Computed values

Calculations on triclinic Pt2ZnCaF12 (space group P-1) with PET-MAD-S 1.6 (machine-learned potential) yield a bulk modulus of 31 GPa.